| Formula | Case | Theory | Remark | Result |
|---|---|---|---|---|
| amorphous gallium zinc oxide with an atomic Ga:Zn ratio of 2:1 | metal atom (of those within 4 Å) whose 1s level changes most at an O vacancy (charge +2) | DFT-r2SCAN | such values missed their lab check; a learned potential made the glass; some sites include a lasting rearrangement of the glass | mean absolute ⁶⁷Zn NQCC (C_Q) across 4 sites where that atom is Zn 30.4 MHz; min abs(C_Q) of ⁶⁷Zn over 4 sites where the atom is Zn 24.3 MHz; maximum magnitude of the ⁶⁷Zn quadrupolar coupling constant C_Q over 4 sites where that atom is Zn 46.8 MHz; SD (1σ) of abs(C_Q) for ⁶⁷Zn over 4 Zn sites 10.9 MHz |
| amorphous gallium zinc oxide with an atomic Ga:Zn ratio of 1:2 | metal atom (of those within 4 Å) whose 1s level changes most at an O vacancy (charge +2) | DFT-r2SCAN | such values missed their lab check; a learned potential made the glass; some sites include a lasting rearrangement of the glass | mean absolute ⁶⁷Zn NQCC (C_Q) across 6 sites where that atom is Zn 37.0 MHz; min abs(C_Q) of ⁶⁷Zn over 6 sites where the atom is Zn 18.5 MHz; maximum magnitude of the ⁶⁷Zn quadrupolar coupling constant C_Q over 6 sites where that atom is Zn 54.2 MHz; SD (1σ) of abs(C_Q) for ⁶⁷Zn over 6 Zn sites 15.6 MHz |
| amorphous In-Ga-Zn oxide (In:Ga:Zn = 3:1:1) | nearest metal to an H on metal at interstitial H (charge -1) | LAK on r2SCAN geometries | such values missed their lab check; a learned potential made the glass; some sites include a lasting rearrangement of the glass; most sites probably have a lower form | mean absolute ⁶⁷Zn NQCC (C_Q) across 4 sites where that atom is Zn 16.7 MHz; min abs(C_Q) of ⁶⁷Zn over 4 sites where the atom is Zn 12.8 MHz; maximum magnitude of the ⁶⁷Zn quadrupolar coupling constant C_Q over 4 sites where that atom is Zn 20.9 MHz; SD (1σ) of abs(C_Q) for ⁶⁷Zn over 4 Zn sites 4.1 MHz |
| amorphous 1:1:2 indium-gallium-zinc oxide | nearest metal to an H on metal at an O vacancy holding one H (charge +1) | HSE06 on r2SCAN geometries | such values missed their lab check; a learned potential made the glass; some sites include a lasting rearrangement of the glass | mean absolute ⁶⁷Zn NQCC (C_Q) across 9 sites where that atom is Zn 25.3 MHz; min abs(C_Q) of ⁶⁷Zn over 9 sites where the atom is Zn 19.7 MHz; maximum magnitude of the ⁶⁷Zn quadrupolar coupling constant C_Q over 9 sites where that atom is Zn 42.1 MHz; SD (1σ) of abs(C_Q) for ⁶⁷Zn over 9 Zn sites 7.7 MHz; mean absolute ⁷¹Ga quadrupolar coupling constant C_Q over 5 sites where that atom is Ga 16.1 MHz; lowest absolute value of e²qQ/h (C_Q) for ⁷¹Ga among 5 such sites occupied by gallium 12.8 MHz |
| amorphous 4:2:3 indium-gallium-zinc oxide | metal with a share of the trapped electrons at an O vacancy holding one H (charge -1; with two electrons trapped on metals) | LAK on r2SCAN geometries | such values missed their lab check; a learned potential made the glass; most sites may ionize in a larger cell; most sites are probably less stable than at charge +1 | mean absolute ⁶⁷Zn NQCC (C_Q) across 4 sites where that atom is Zn 17.7 MHz; min abs(C_Q) of ⁶⁷Zn over 4 sites where the atom is Zn 13.2 MHz; maximum magnitude of the ⁶⁷Zn quadrupolar coupling constant C_Q over 4 sites where that atom is Zn 26.5 MHz; SD (1σ) of abs(C_Q) for ⁶⁷Zn over 4 Zn sites 6.0 MHz |
| amorphous In-Ga-Zn oxide (In:Ga:Zn = 5:1:6) | metal with a share of the trapped electrons at interstitial H (charge -1; with two electrons trapped on metals) | DFT-r2SCAN | such values missed their lab check; a learned potential made the glass; most sites may ionize in a larger cell; some sites aren't minima in HSE06; most sites include a lasting rearrangement of the glass; most sites are probably less stable than at charge +1 | mean absolute ⁶⁷Zn NQCC (C_Q) across 7 sites where that atom is Zn 15.8 MHz; min abs(C_Q) of ⁶⁷Zn over 7 sites where the atom is Zn 10.1 MHz; maximum magnitude of the ⁶⁷Zn quadrupolar coupling constant C_Q over 7 sites where that atom is Zn 23.0 MHz; SD (1σ) of abs(C_Q) for ⁶⁷Zn over 7 Zn sites 4.9 MHz |
| amorphous gallium zinc oxide with an atomic Ga:Zn ratio of 1:5 | metal with a share of the trapped electrons at an O vacancy (charge 0) | HSE06 on r2SCAN geometries | such values missed their lab check; a learned potential made the glass | mean absolute ⁶⁷Zn NQCC (C_Q) across 10 sites where that atom is Zn 25.6 MHz; min abs(C_Q) of ⁶⁷Zn over 10 sites where the atom is Zn 11.9 MHz; maximum magnitude of the ⁶⁷Zn quadrupolar coupling constant C_Q over 10 sites where that atom is Zn 41.2 MHz; SD (1σ) of abs(C_Q) for ⁶⁷Zn over 10 Zn sites 10.8 MHz; size of the quadrupole coupling C_Q of ⁶⁷Zn (mean over the 3 sites where it's bonded to 2 O) 39.8 MHz; size of the quadrupole coupling C_Q of ⁶⁷Zn (mean over the 7 sites where it's bonded to 3 O) 19.6 MHz |
| amorphous 2:1:2 indium-gallium-zinc oxide | metal with a share of the trapped electrons at an O vacancy (charge 0) | DFT-r2SCAN | such values missed their lab check; a learned potential made the glass; some sites may ionize in a larger cell | mean absolute ⁶⁷Zn NQCC (C_Q) across 7 sites where that atom is Zn 22.6 MHz; min abs(C_Q) of ⁶⁷Zn over 7 sites where the atom is Zn 14.9 MHz; maximum magnitude of the ⁶⁷Zn quadrupolar coupling constant C_Q over 7 sites where that atom is Zn 36.5 MHz; SD (1σ) of abs(C_Q) for ⁶⁷Zn over 7 Zn sites 7.3 MHz; mean absolute ⁷¹Ga quadrupolar coupling constant C_Q over 11 sites where that atom is Ga 19.0 MHz; lowest absolute value of e²qQ/h (C_Q) for ⁷¹Ga among 11 such sites occupied by gallium 12.1 MHz |
| amorphous-phase InGaZnO₄ | metal atom (of those within 4 Å) whose 1s level changes most at interstitial H (charge +1) | HSE06 on r2SCAN geometries | such values missed their lab check; a learned potential made the glass; some sites aren't minima in HSE06; some sites include a lasting rearrangement of the glass | mean absolute ⁶⁷Zn NQCC (C_Q) across 25 sites where that atom is Zn 23.7 MHz; min abs(C_Q) of ⁶⁷Zn over 25 sites where the atom is Zn 8.7 MHz; maximum magnitude of the ⁶⁷Zn quadrupolar coupling constant C_Q over 25 sites where that atom is Zn 43.0 MHz; SD (1σ) of abs(C_Q) for ⁶⁷Zn over 25 Zn sites 8.3 MHz; size of the quadrupole coupling C_Q of ⁶⁷Zn (mean over the 16 sites where it's bonded to 4 O) 26.9 MHz; size of the quadrupole coupling C_Q of ⁶⁷Zn (mean over the 8 sites where it's bonded to 5 O) 15.9 MHz |
| amorphous indium zinc oxide with an atomic In:Zn ratio of 1:3 | metal with a share of the trapped electrons at interstitial H (charge -1; with two electrons trapped on metals) | LAK on r2SCAN geometries | such values missed their lab check; a learned potential made the glass; most sites may ionize in a larger cell; some sites include a lasting rearrangement of the glass; most sites are probably less stable than at charge +1 | mean absolute ⁶⁷Zn NQCC (C_Q) across 9 sites where that atom is Zn 20.0 MHz; min abs(C_Q) of ⁶⁷Zn over 9 sites where the atom is Zn 11.4 MHz; maximum magnitude of the ⁶⁷Zn quadrupolar coupling constant C_Q over 9 sites where that atom is Zn 34.7 MHz; SD (1σ) of abs(C_Q) for ⁶⁷Zn over 9 Zn sites 7.9 MHz |
| amorphous 5:1:3 indium-gallium-zinc oxide | metal atom (of those within 4 Å) whose 1s level changes most at an O vacancy (charge +2) | DFT-r2SCAN | such values missed their lab check; a learned potential made the glass; most sites include a lasting rearrangement of the glass | mean absolute ⁶⁷Zn NQCC (C_Q) across 6 sites where that atom is Zn 45.5 MHz; min abs(C_Q) of ⁶⁷Zn over 6 sites where the atom is Zn 18.3 MHz; maximum magnitude of the ⁶⁷Zn quadrupolar coupling constant C_Q over 6 sites where that atom is Zn 56.2 MHz; SD (1σ) of abs(C_Q) for ⁶⁷Zn over 6 Zn sites 13.9 MHz |
| amorphous In-Ga-Zn oxide (In:Ga:Zn = 1:3:6) | metal with a share of the trapped electrons at an O vacancy holding one H (charge -1; with two electrons trapped on metals) | LAK on r2SCAN geometries | such values missed their lab check; a learned potential made the glass; most sites may ionize in a larger cell; some sites include a lasting rearrangement of the glass; most sites are probably less stable than at charge +1 | mean absolute ⁶⁷Zn NQCC (C_Q) across 9 sites where that atom is Zn 29.3 MHz; min abs(C_Q) of ⁶⁷Zn over 9 sites where the atom is Zn 8.7 MHz; maximum magnitude of the ⁶⁷Zn quadrupolar coupling constant C_Q over 9 sites where that atom is Zn 50.5 MHz; SD (1σ) of abs(C_Q) for ⁶⁷Zn over 9 Zn sites 14.7 MHz |
| amorphous 3:1:2 indium-gallium-zinc oxide | nearest metal to an H on metal at interstitial H (charge -1) | LAK on r2SCAN geometries | such values missed their lab check; a learned potential made the glass; some sites aren't minima in HSE06; some sites include a lasting rearrangement of the glass; most sites probably have a lower form | mean absolute ⁶⁷Zn NQCC (C_Q) across 10 sites where that atom is Zn 14.1 MHz; min abs(C_Q) of ⁶⁷Zn over 10 sites where the atom is Zn 10.3 MHz; maximum magnitude of the ⁶⁷Zn quadrupolar coupling constant C_Q over 10 sites where that atom is Zn 24.6 MHz; SD (1σ) of abs(C_Q) for ⁶⁷Zn over 10 Zn sites 4.2 MHz; size of the quadrupole coupling C_Q of ⁶⁷Zn (mean over the 4 sites where it's bonded to 3 O and 1 H) 13.1 MHz; size of the quadrupole coupling C_Q of ⁶⁷Zn (mean over the 6 sites where it's bonded to 4 O and 1 H) 14.8 MHz |
| amorphous gallium zinc oxide with an atomic Ga:Zn ratio of 1:1 | nearest metal to an H on metal at interstitial H (charge -1) | HSE06 on r2SCAN geometries | such values missed their lab check; a learned potential made the glass; some sites include a lasting rearrangement of the glass; most sites probably have a lower form | mean absolute ⁶⁷Zn NQCC (C_Q) across 6 sites where that atom is Zn 26.6 MHz; min abs(C_Q) of ⁶⁷Zn over 6 sites where the atom is Zn 19.8 MHz; maximum magnitude of the ⁶⁷Zn quadrupolar coupling constant C_Q over 6 sites where that atom is Zn 33.9 MHz; SD (1σ) of abs(C_Q) for ⁶⁷Zn over 6 Zn sites 4.8 MHz |
| amorphous indium zinc oxide with an atomic In:Zn ratio of 1:2 | nearest metal to an H on metal at interstitial H (charge -1) | DFT-r2SCAN | such values missed their lab check; a learned potential made the glass; some sites may ionize in a larger cell; some sites aren't minima in HSE06; some sites include a lasting rearrangement of the glass; most sites probably have a lower form | mean absolute ⁶⁷Zn NQCC (C_Q) across 7 sites where that atom is Zn 20.4 MHz; min abs(C_Q) of ⁶⁷Zn over 7 sites where the atom is Zn 16.0 MHz; maximum magnitude of the ⁶⁷Zn quadrupolar coupling constant C_Q over 7 sites where that atom is Zn 28.4 MHz; SD (1σ) of abs(C_Q) for ⁶⁷Zn over 7 Zn sites 4.3 MHz |
| amorphous 1:3:2 indium-gallium-zinc oxide | metal atom (of those within 4 Å) whose 1s level changes most at interstitial H (charge +1) | DFT-r2SCAN | such values missed their lab check; a learned potential made the glass | mean absolute ⁶⁷Zn NQCC (C_Q) across 10 sites where that atom is Zn 32.1 MHz; min abs(C_Q) of ⁶⁷Zn over 10 sites where the atom is Zn 18.3 MHz; maximum magnitude of the ⁶⁷Zn quadrupolar coupling constant C_Q over 10 sites where that atom is Zn 51.7 MHz; SD (1σ) of abs(C_Q) for ⁶⁷Zn over 10 Zn sites 11.2 MHz; mean absolute ⁷¹Ga quadrupolar coupling constant C_Q over 8 sites where that atom is Ga 17.7 MHz; lowest absolute value of e²qQ/h (C_Q) for ⁷¹Ga among 8 such sites occupied by gallium 5.6 MHz |